Simulation summary

crystal, symmetry, system, theory, remark, result
anorpiment (As2S3), P-1, "Pb substituting for As (site 1 of 4), 1 in 16", B3LYP, doubtful, total spin magnetic moment of the cell 1 μ_B
Nb2Co2GaSb, I-42d, "(110) surface, 6.1 Å film", PBEsol, -, work function φ 4.24 eV
MnSrSb2(100) surface, "P4/nmm, #129", slab thickness = 6.5 Å, BLYP, not the ground state, work function φ 2.87 eV
Ga3Ru2Mg3, "P-62m, #189", "neutral point defect Ga_Mg, 24-atom supercell, elemental reference states", SCAN, doubtful: it includes the strain energy of another functional's geometry, defect formation enthalpy ΔHf 0.11 eV
InSc3Mg, "Cmcm, #63", -, PET-MAD-S 1.6 (machine-learned potential), -, incompressibility 54 GPa
AlGa4Ir, "I4/mcm, #140", "point defect Ag_Ir, 12.5% Ag-doped", PBEsol, -, density of electronic states g(E) within roughly 0.4 eV on either side of the Fermi level 0.346 states/eV per atom
Nb3TaO10, "P1, #1", "neutral point defect V_Nb (site 2 of 3), 28-atom simulation cell", r2SCAN, -, total spin magnetic moment of the cell 1 μ_B; max. atomic spin moment ms 0.430 μ_B
RbO2F2(100) surface, "C2/m, #12", slab thickness = 10.0 Å, PBEsol, -, E_surf 0.07 J m⁻²
Mg3WO6, P21/c, "(010) surface, 10.6 Å film", rev-vdW-DF2, -, electron affinity χ 3.20 eV
Al3Cu2Ta3(11-20) surface, "P3m1, #156", slab thickness = 8.7 Å, HSE06, doubtful: it includes the strain energy of another functional's geometry, E_surf 1.77 J m⁻²
Fe8RuMo3, "P3m1, #156", "neutral point defect V_Mo (next to 12 Fe and 4 Mo), 36-atom supercell, elemental reference states", PBEsol, -, defect formation enthalpy ΔHf 3.81 eV
PtSe4, "P2_1/c, #14", "two-dimensional crystal, number of layers: 2", r2SCAN+D3(BJ), -, calculated E_gap 0.00 eV
PtGdSi, "I4_1md, #109", -, HSE06, -, density of electronic states g(E) within roughly 0.2 eV on either side of the Fermi level 0.453 states/eV per atom; spin polarisation near the Fermi level 4.09 %; max. atomic spin moment ms 7.148 μ_B
SnCuScS3, "P2_1/m, #11", "neutral point defect Cu_i, 36-atom supercell, elemental reference states", HSE06, doubtful: it includes the strain energy of another functional's geometry, defect formation enthalpy ΔHf 1.07 eV
GaLa3, "P6_3/mmc, #194", "point defect Al_Ga, substituted fraction x = 1/6", WC, -, density of electronic states g(E) within roughly 0.4 eV on either side of the Fermi level 1.110 states/eV per atom
NiLaGe2(001) surface, "Cmcm, #63", slab thickness = 8.4 Å, SG4, doubtful: it includes the strain energy of another functional's geometry, E_surf 1.32 J m⁻²
Sn2PtFeNb2, "I-42d, #122", -, GW (G0W0 from HSE06), -, calculated E_gap 0.50 eV
Ti2CrCN2, Immm, -, HISS, -, density of electronic states g(E) within roughly 0.2 eV on either side of the Fermi level 0.138 states/eV per atom; spin polarisation near the Fermi level -45.03 %; max. atomic spin moment ms 2.524 μ_B
NbTa4C4, "I4/m, #87", "point defect N_C, substituted fraction x = 1/16", r2SCAN, -, a-axis lattice constant 6.987 Å; lattice parameter c 4.467 Å; mean distance between the dopant and its 6 nearest neighbours 2.224 Å; per-atom volume change ΔV/V0 -0.362 %
Mg4YCu2, R-3m, "neutral Y-on-Mg antisite (4-fold site), 28-atom cell", r2SCAN+SOC, -, density of electronic states g(E) within roughly 0.4 eV on either side of the Fermi level 0.458 states/eV per atom
La6Rh11PtGa3As9, C222, -, r2SCAN+D3(BJ)-ATM, -, density of electronic states g(E) within roughly 0.4 eV on either side of the Fermi level 0.629 states/eV per atom
TiIn, -, "(001) film, about 10 Å thick ({10-10} on the underlying hexagonal axes), with Ga for the outermost In", r2SCAN, -, total magnetic moment per atom 0.73 μB per atom
Sb2AsS2, C2/m, -, PBEsol+D3(BJ), -, density of electronic states g(E) within roughly 0.4 eV on either side of the Fermi level 0.047 states/eV per atom
NbYSe4, "I4_1/a, #88", -, vdW-DF, -, atomic volume 28.4 Å^3/atom
ReMoTaS6, "Cm, #8", -, LDA, -, electron effective mass 0.88 m_0
BaSr2Cu3As3, R32, -, MS-B86bl, -, calculated E_gap 0.00 eV
Ga3TeSeS, -, two-dimensional crystal, HSE06, -, calculated largest energy gap near the Fermi level 2.245 eV; calculated energy gap between occupied and unoccupied states 2.245 eV
Hf6NS, P-31c, "neutral N vacancy, 32-atom cell", HSE06, -, density of electronic states g(E) within roughly 0.4 eV on either side of the Fermi level 0.370 states/eV per atom
Ta2NbP, Cmcm, -, PBEsol, without LO-TO splitting, highest phonon wavenumber at q = 0 (without LO–TO splitting) 409 1/cm
ZrHfY4As5P, "Cm, #8", -, PBEsol, -, enthalpy of formation -1.45 eV/atom
InTi3N, "C2/m, #12", "point defect Pb_In, substituted fraction x = 1/6", PBEsol, -, substitution energy 0.33 eV
imiterite (HgAg2S2), -, "(100) surface plane, slab thickness = 11.6 Å", TASK, -, calculated smallest valence-to-conduction band gap at the same k-point 1.603 eV